| Compound | Space group | Case | Method | Remark | Result |
|---|---|---|---|---|---|
| AlIn₂Sb₂As | P3m1, trigonal | - | PET-OMat-S (machine-learned potential) | - | elastic constant C44 19.37 GPa |
| CdAg | Pm-3m | on the lattice of MgAg | r2SCAN+rVV10 | - | elastic constant C44 68.40 GPa; Poisson's ratio (Hill average) 0.395 |
| In₃SrNaP₄ | P4̄3m, cubic | - | PBE+D4 | - | elastic constant C44 9.36 GPa; Poisson's ratio (Hill average) 0.386; longitudinal speed of sound in a polycrystal 4.043 km/s; transverse speed of sound in a polycrystal 1.740 km/s; elastic Debye temperature 193.4 K |
| ZnCdO2 | P4/mmm | - | PET-OMat-S (machine-learned potential) | - | elastic constant C44 55.24 GPa; Poisson's ratio (Hill average) 0.344; longitudinal speed of sound in a polycrystal 5.295 km/s; transverse speed of sound in a polycrystal 2.582 km/s; elastic Debye temperature 375.6 K |
| GaBAsSb | R3m, rhombohedral | - | PET-OMAD-S (machine-learned potential) | - | elastic constant C44 41.90 GPa; Poisson's ratio (Hill average) 0.245; Vickers hardness (empirical estimate) 7.338 GPa; longitudinal speed of sound in a polycrystal 5.024 km/s; transverse speed of sound in a polycrystal 2.920 km/s; elastic Debye temperature 354.2 K |
| Ga2Al3P3As2 | R3m | - | GFN1-xTB (tight binding) | - | elastic constant C44 29.59 GPa |
| LaSm | P4/mmm, tetragonal | - | SevenNet-0 (machine-learned potential) | - | elastic constant C44 3.64 GPa; Poisson's ratio (Hill average) 0.434; longitudinal speed of sound in a polycrystal 2.290 km/s; transverse speed of sound in a polycrystal 0.779 km/s; elastic Debye temperature 80.21 K |
| ZnCdTe₂ | R3m, rhombohedral | - | PET-MAD-S 1.6 (machine-learned potential) | - | elastic constant C44 16.11 GPa; Poisson's ratio (Hill average) 0.309; longitudinal speed of sound in a polycrystal 3.424 km/s; transverse speed of sound in a polycrystal 1.801 km/s; elastic Debye temperature 189.3 K |
| NbLiBr₃ | P6₃/mmc, hexagonal | - | SevenNet-l3i5 (machine-learned potential) | doubtful: it relaxed to a cell whose proportions differ from the given one's by over 8% | elastic constant C44 0.39 GPa |
| Y₂GeMoS₈ | I4̄m2, tetragonal | - | PET-OMat-S (machine-learned potential) | - | elastic constant C44 22.34 GPa |
| ZnSnO₂ | P4mm, tetragonal | - | PBE+D3(BJ) | - | elastic constant C44 -3.12 GPa |
| ZnHgCdS₃ | P3m1, trigonal | - | Stillinger-Weber (force field) | - | elastic constant C44 29.31 GPa; Poisson's ratio (Hill average) 0.311; longitudinal speed of sound in a polycrystal 4.650 km/s; transverse speed of sound in a polycrystal 2.437 km/s; elastic Debye temperature 284.9 K |